Simulation summary

Task: estimate the r²SCAN+rVV10 result for a surface As atom (bonded to 2 Ga and In, and to C of the adsorbate; 0.4 Å below the adsorbate-free surface's top heavy atom) beside intact adsorbed hexafluoroacetylacetone (enol) on pristine In₀.₅Ga₀.₅As (110) facet (0.69 nm⁻² coverage) (remark: the alloy is an ordered stand-in).
Answer: length of the shortest arsenic–gallium bond 2.48 Å, length of the longest arsenic–gallium bond 2.52 Å, length of the As–In bond 2.66 Å and length of the As-C bond to the adsorbed species 2.12 Å

Task: estimate the r²SCAN+rVV10 result for a surface As atom (bonded to 3 Ga, and to Ti of the adsorbate; 0.2 Å below the adsorbate-free surface's top heavy atom) beside intact adsorbed Ti(NMe2)4 on bare GaAs(110) (coverage 0.74 per nm²).
Answer: length of the shortest arsenic–gallium bond 2.40 Å, length of the longest arsenic–gallium bond 2.45 Å and length of the As-Ti bond to the adsorbed species 2.87 Å